Fe₂HfSb [P6₃/mmc, No. 194] was studied in DFT-r2SCAN, where its average atomic basin volume of iron from Bader analysis equals 14.3 Å3, its average atomic basin volume of hafnium from Bader analysis equals 14.2 Å3 and its average atomic basin volume of antimony from Bader analysis equals 22.4 Å3. tetragonal ruthenium sesquisilicide was studied in DFT-r2SCAN, where its average atomic basin volume of ruthenium from Bader analysis equals 16.9 Å3 and its average atomic basin volume of silicon from Bader analysis equals 11.6 Å3. K₂CaMgAs₂ [P-4m2, No. 115] was studied in r2SCAN+rVV10, where its average atomic basin volume of potassium from Bader analysis equals 24.4 Å3, its average atomic basin volume of calcium from Bader analysis equals 14.5 Å3, its average atomic basin volume of magnesium from Bader analysis equals 8.3 Å3 and its average atomic basin volume of arsenic from Bader analysis equals 52.2 Å3. Within DFT-r2SCAN, Tb₃Mn₂C₆ [P6₃/m, No. 176] is found to have an average atomic basin volume of terbium from Bader analysis of 16.1 Å3, an average atomic basin volume of manganese from Bader analysis of 12.4 Å3 and an average atomic basin volume of carbon from Bader analysis of 11.6 Å3.